Calculated properties

compound	symmetry	system	functional	elastic strain energy [meV/atom]	average of the two in-plane principal stresses (tension taken as positive) [GPa]
trigonal Na$_{2}$CoNiO$_{4}$	P-3m1	+1.6% biaxial strain in the (0001) plane, other dimensions held	CHGNet 0.3.0 (machine-learned potential)	3.840	3.603